Computed values

Compound & Symmetry & Case & Method & Remark & Result \\
\hline
Zr$_{2}$AgS$_{4}$ & I4$_{1}$/amd & - & DFT-r2SCAN & - & lattice constant a 7.569 Å; lattice constant c 10.76 Å \\
In$_{3}$GaSe$_{2}$S$_{2}$ & P3m1 & Zn-for-In substitution (site 4 of 6), 1 in 18 & DFT (LDA) & doubtful: it includes the strain energy of another functional's geometry & substitution energy 0.58 eV \\
trirutile Ta$_{2}$VO$_{6}$ & - & (100) slab, 4.8 Å film & DFT-PBEsol & not the ground state & net moment 0.33 μB/atom \\
Mg3IrCu2 & P-3m1 & - & DFT (LDA) & - & density of states within about 0.4 eV of the Fermi level 0.317 states/eV per atom \\
Sn$_{5}$Ge$_{9}$ & Imm2 & As-for-Ge substitution (site 7 of 9), 1 in 18 & DFT (LDA) & - & density of states within about 0.4 eV of the Fermi level 0.169 states/eV per atom \\
Ruddlesden-Popper Sr$_{2}$TiO$_{4}$ & - & - & HSEsol & - & theoretical smallest direct gap 3.631 eV \\
Ba$_{5}$V$_{5}$O$_{14}$ & P$\bar{3}$m1 & Hf-for-vanadium substitution (site 2 of 3), 1 in 5 & AM05 & doubtful: it includes the strain energy of another functional's geometry & substitution energy -1.91 eV \\
ScIn$_{2}$CrO$_{6}$ & R3 & Ga-for-In substitution (site 2 of 2), 1 in 8 & r2SCAN+rVV10 & doubtful: it includes the strain energy of another functional's geometry & substitution energy -0.23 eV \\
NbO & Pm-3m & Rh substituting for Nb, 1 in 12 & DFT-r2SCAN & - & substitution energy 2.65 eV \\
VHf$_{4}$TaC$_{6}$ & P1 & neutral Hf vacancy (site 2 of 4), 36-atom cell & DFT-r2SCAN & - & density of states within about 0.4 eV of the Fermi level 0.236 states/eV per atom \\
CdC$_{4}$N$_{2}$H$_{4}$Cl$_{2}$ & C2/m & Br-for-Cl substitution, 1 in 4 & PBEsol+D3 & - & theoretical widest gap near the Fermi level 2.341 eV; theoretical gap between filled and empty levels 2.341 eV \\
Co5Ni & P-62m & - & DFT-PBEsol & without LO-TO splitting & top optical phonon 303 cm-1 \\